Computed values

Formula	Case	Functional	Remark	Nearest-neighbour distance dNN of Gd (neighbour: O), charge +2 [Å]	Gd off-site displacement, q = +2 [Å]	Nearest-neighbour distance dNN of Gd (neighbour: O), charge 0 [Å]	Gd off-site displacement, q = 0 [Å]
rhombohedral perovskite LaAlO3	gadolinium atom occupying a lanthanum lattice site	hybrid DFT (HSE06)	this charge state isn't settled	2.33	0.30	2.38	0.04